First-principles data

Formula & Symmetry & Case & Method & Calculated band gap [eV] & measured \\
\hline
ferroelectric LiTaO3 & R3c & - & HSE06 & 5.19 & band gap = 4.7 eV \\
RbKSn8P6O24 & #146 & - & r²SCAN & 4.11 & - \\
IrInBi(110) surface & #216 & t_film = 6.8 Å & PW91 & 0.00 & - \\
Ga3Al2As5 & #44 & - & HSE06@PBE & 1.41 & Al0.40Ga0.60As (alloy, F-43m): band gap = 1.92 eV (film, 296 K, band-edge photoluminescence peak energy, composition by AES) \\
InGaAl3As5 & #8 & - & PBE & 0.99 & - \\
GeO2 & - & (001) surface slab, approximately 7 Å thick, with Sn on the outermost Ge sites & HSE06@PBE & 1.85 & - \\
GaAlAs2 & Cm & - & r²SCAN & 1.12 & - \\
rock-salt PbS & Fm-3m & (001) surface, 8.8 Å film & LDA & 0.79 & bulk PbS (cubic, Fm-3m): band gap = 0.41 eV (298 K) \\